Calculated properties

1. BeMgSrN2 (P-1): HSE magnetization M 0.0 Bohr magnetons per atom
2. Ni2LaP2 (I4/mmm): r²SCAN E_form -1.1 eV atom⁻¹
3. CuLaTeSe (P21/c): r2SCAN+rVV10 shear modulus of elasticity 32 GPa, Young's modulus E 82 GPa
4. CaNi4Ge2 (I4/mcm): r²SCAN shear modulus of elasticity 39 GPa, Young's modulus E 107 GPa